Compound, Symmetry, Method, Result
FeRbCl3, No. 221, DFT-PBEsol, magnetic moment per atom 0.0 μ_B/atom
FeMnB8, No. 10, DFT-HSE06, theoretical VBM–CBM gap 0.0 eV